When Bi on Ti's site in amorphous Ti47N33O20 (mean over sites) is calculated with r2SCAN (remark: not checked against measurements; a learned potential made the glass; only 1 site gave a value; sites were chosen for an easy hop of the host's atom), the ΔE_a vs Ti self-diffusion, vacancy hop (barrier difference − binding) is -0.58 eV.

We ran PBEsol on r2SCAN geometries on In on Ti's site in amorphous Ti42Si8N50 (mean over sites) (remark: not checked against measurements; a learned potential made the glass; some hops differ from the host atom's; other atoms move most in some hops; sites were chosen for an easy hop of the host's atom) and found that its ΔE_a vs Ti self-diffusion, vacancy hop (barrier difference − binding) is -0.95 eV.